Calculated properties

bare (110)-oriented molybdenum surface, Nb atom (in Cl2Nb; bonded to 2 Cl, and to 4 Mo of the surface) of reacted NbCl5 (split into Cl2Nb (on Mo) and 3 × Cl (on Mo)), coverage 0.89 × 10¹⁴ cm⁻² | PBEsol ΔSCF on r²SCAN+rVV10 geometries (remark: its lab check passed, but had no case like this; its calibration, in a metal, may not carry over; other products may be lower; less sure for a transition metal in a compound) | core-level Nb 3d5/2 binding energy (from the Fermi level, calibrated to one measured line): 203.28 eV